DFT results

DFT-r2SCAN run on sinoite (Si₂N₂O), Al-vacancy pair (AlSi–VO), charge +1, C1 symmetry finished: average distance between the defect Al atom and 3 neighboring N atoms = 1.755 Å, total magnetic moment (spin contribution) = 0 μB